Computed values

We ran PET-MAD-S 1.6 (machine-learned potential) on a sheet of Bi2S3 and found that its in-plane ⟨Y_2D⟩ is 57.81 N/m.

When a sheet of CrGaS2I2 is calculated with MACE-MPA-0 (machine-learned potential), the in-plane ⟨Y_2D⟩ is 55.83 N/m.